Computed values

the aqueous cleavage of the Si-N bond of SiF3-N(SiH3)2 (a cluster model of silicon nitride) by H3PO4 (6 further explicit waters, etchant at 1 mol/L, associative path) was studied in r²SCAN-D4/SMD//B3LYP-D4 (remark: this method missed its lab check; the change with temperature is unreliable; ωB97M-V's Si-N barriers are far below those from measured etch rates), where its decadic logarithm of the Eyring–Polanyi rate per bond in s⁻¹ at 80 °C with etchant at 1 mol dm⁻³ equals 6.3 and its decadic logarithm of the Eyring–Polanyi rate per bond in s⁻¹ at 160 °C with etchant at 1 mol dm⁻³ equals 5.7. the aqueous cleavage of the Si-N bond of SiCl(OH)2-NHSiH3 (a cluster model of nitride with leftover Cl) by F⁻ with NH4⁺ (3 further explicit waters, etchant at 1 mol/L, its parts already together, associative path) was studied in LC-ωPBE-D3(BJ)/SMD//B3LYP-D4 (remark: this method missed its lab check; the change with temperature is unreliable; ωB97M-V's Si-N barriers are far below those from measured etch rates), where its common logarithm of the transition-state theory (TST) rate per bond per second with 1 molar pre-associated etchant at 80 °C equals 3.2. Within r²SCAN-D4/SMD//B3LYP-D4, the reaction of HF2⁻(aq) with the low-k SiOCH model cluster Si(OH)3-CH3 that cleaves the Si–C bond (microsolvated by 6 extra waters, 1 mol/L etchant, associative route) (remark: this method missed its lab check; the change with temperature is unreliable) is found to have a decadic logarithm of the Eyring–Polanyi rate per bond in s⁻¹ at 80 °C with etchant at 1 mol dm⁻³ of -9.2. Within r²SCAN-D4/SMD//B3LYP-D4, the reaction of HF2⁻(aq) with the low-k SiOCH model cluster Si(CH3)(OH)2-OSiH3 that cleaves the Si–O bond (microsolvated by 6 extra waters, 1 mol/L etchant, associative route) (remark: this method missed its lab check; the change with temperature is unreliable) is found to have a decadic logarithm of the Eyring–Polanyi rate per bond in s⁻¹ at 80 °C with etchant at 1 mol dm⁻³ of 2.6. the aqueous cleavage of the Si-N bond of Si(NH2)3-NHBH2 (a cluster model of SiBN) by HF2⁻ (3 further explicit waters, etchant at 1 mol/L, associative path) was studied in PBE0-D3(BJ)/SMD//B3LYP-D4 (remark: this method missed its lab check; the change with temperature is unreliable; probably overstates the barrier, as another protonated group would leave first; ωB97M-V's Si-N barriers are far below those from measured etch rates), where its decadic logarithm of the Eyring–Polanyi rate per bond in s⁻¹ at 80 °C with etchant at 1 mol dm⁻³ equals 1.6. Within LC-ωPBE-D3(BJ)/SMD//B3LYP-D4, the aqueous Si(SiH3)2(OH)-GeH3 + F⁻ reaction (Si–Ge cleavage, SiGe cluster model) (microsolvated by 3 extra waters, 1 mol/L etchant, associative route) (remark: this method missed its lab check; the change with temperature is unreliable; a lower path may exist; ωB97M-V's barriers for Ge and SiGe are far above those from measured etch rates) is found to have a decadic logarithm of the Eyring–Polanyi rate per bond in s⁻¹ at 80 °C with etchant at 1 mol dm⁻³ of 1.5. Within LC-ωPBE-D3(BJ)/SMD//B3LYP-D4, the aqueous oxidation of the Ge-Ge bond of GeH3-GeH3 (a cluster model of germanium) by peracetic acid (3 further explicit waters, etchant at 1 mol/L, one-step oxidation) (remark: this method missed its lab check; B3LYP-D4 and ωB97M-V disagree, so the saddle may be misplaced; ωB97M-V's barriers for Ge and SiGe are far above those from measured etch rates) is found to have a decadic logarithm of the Eyring–Polanyi rate per bond in s⁻¹ at 25 °C with etchant at 1 mol dm⁻³ of -18.8. Within LC-ωPBE-D3(BJ)/SMD//B3LYP-D4, the aqueous cleavage of the Si-N bond of SiF3-N(SiH3)2 (a cluster model of silicon nitride) by water (helped by F⁻) (3 further explicit waters, etchant at 1 mol/L, associative path) (remark: this method missed its lab check; the change with temperature is unreliable; another of the molecules may react from a side branch more easily; ωB97M-V's Si-N barriers are far below those from measured etch rates) is found to have a decadic logarithm of the Eyring–Polanyi rate per bond in s⁻¹ at 80 °C with etchant at 1 mol dm⁻³ of 3.3.